Compound & System & Functional & Remark & Result \\
\hline
thermal ALD of Ru on Ru(0001) from Ru(chd)(CO)3, then (CH3)2NNH2 & doses: 10 Pa for 2 s then 100 Pa for 10 s, with 5 s purges, chd: 1,3-cyclohexadiene & a mean-field microkinetic model on rev-vdW-DF2 (worse than guessing on published processes) & this model missed its lab check; the model has no sink for the precursor's carbon, so any that stays limits growth; by-products leave only because the model's crowding weakens their binding; unlimited, CVD-like growth from an endless supply of gas, with solid C favoured & net Ru gain per ALD cycle at a substrate temperature of 200 °C 72 atoms/nm²; net Ru gain per ALD cycle at a substrate temperature of 300 °C 4400 atoms/nm²; net Ru gain per ALD cycle at a substrate temperature of 400 °C 120000 atoms/nm² \\
AB-type thermal ALD cycle (A = Ru(CO)$_5$, B = SiH$_4$) for RuSi on the Ru/Si termination of CsCl-type RuSi(110) & doses: 10 Pa for 2 s then 100 Pa for 10 s, with 5 s purges & a mean-field microkinetic model on rev-vdW-DF2 (worse than guessing on published processes) & this model missed its lab check; growth from the precursor alone may be false; the model has no sink for the precursor's carbon, so any that stays limits growth; unlimited, CVD-like growth from an endless supply of gas, off the film's composition & net Ru gain per ALD cycle at a substrate temperature of 300 °C 22000 atoms/nm²; net Si gain per ALD cycle at a substrate temperature of 300 °C 33000 atoms/nm² \\